{"compound": "triclinic Cd₃ZnS₂Se₂", "space_group": "P1", "system": "neutral vacant cadmium site (VCd) (next to 2 S and 2 Se), supercell size: 32 atoms", "method": "DFT (PBE)", "average outward displacement of the defect's nearest neighbors [Å]": -0.085, "max. displacement of host atoms [Å]": 0.201}
{"compound": "ThCr2Si2-type LaPd₂As₂", "system": "neutral palladium-on-lanthanum antisite defect (PdLa), supercell size: 25 atoms", "method": "DFT (PBE)", "average outward displacement of the defect's nearest neighbors [Å]": 0.018, "max. displacement of host atoms [Å]": 0.148}
{"compound": "trigonal SiGe", "space_group": "P3m1", "system": "neutral silicon-on-germanium antisite defect (SiGe) (next to 3 Ge and 1 Si), supercell size: 32 atoms", "method": "DFT (PBEsol)", "average outward displacement of the defect's nearest neighbors [Å]": -0.034, "max. displacement of host atoms [Å]": 0.042}
{"compound": "monoclinic HfZr₂TiN₄", "space_group": "P2/m", "system": "neutral vacant nitrogen site (VN) (next to 1 Hf, 2 Ti and 3 Zr), supercell size: 32 atoms", "method": "DFT (r2SCAN)", "average outward displacement of the defect's nearest neighbors [Å]": 0.067, "max. displacement of host atoms [Å]": 0.118}
{"compound": "zinc blende ZnS", "system": "neutral sulfur-on-zinc antisite defect (SZn), supercell size: 32 atoms", "method": "DFT (PBEsol)", "average outward displacement of the defect's nearest neighbors [Å]": 0.122, "max. displacement of host atoms [Å]": 0.159}
{"compound": "trigonal Nb₂W₂Se₅Te₃", "space_group": "P3m1", "system": "neutral vacant tellurium site (VTe) (site 3 of 3), supercell size: 36 atoms", "method": "rev-vdW-DF2", "average outward displacement of the defect's nearest neighbors [Å]": -0.087, "max. displacement of host atoms [Å]": 0.112}
{"compound": "trigonal AuCu₂I₃", "space_group": "P3m1", "system": "neutral vacant copper site (VCu) (site 4 of 4), supercell size: 36 atoms", "method": "DFT (PBEsol)", "average outward displacement of the defect's nearest neighbors [Å]": -0.008, "max. displacement of host atoms [Å]": 0.089}
{"compound": "InAl4P3As2", "space_group": "Cm", "system": "neutral P vacancy (site 3 of 3), 30-atom cell", "method": "DFT (PBE)", "average outward displacement of the defect's nearest neighbors [Å]": -0.131, "max. displacement of host atoms [Å]": 0.566}